DFT results

Formula, Case, Functional, Remark, Shortest Sn-Cu distance from the solute [Å], Shortest Sn-Ru distance from the solute [Å], Q_Bader(Sn solute) [e], Voronoi atomic volume of segregated Sn [Å^3]
Sn at the coincidence interface of Cu(111) with Ru(0001), "most stable site, one solute atom per 0.72 nm², matched at 13:12 surface cells, rotated by 16.1°, Ru strained by -2.7% and -2.7%", r2SCAN, "an idealized interface, with no sites tried inside the Ru", 2.51, 2.65, 0.41, 13.3